crystal; symmetry; system; method; average volume per atom [Å3/atom]
TlGaSSe; P3m1, no. 156; -; PBE+D3(BJ); 26
ScPb2TaO6; Amm2, no. 38; (100) biaxial strain, ε = +4.5%; DFT-PBE; 15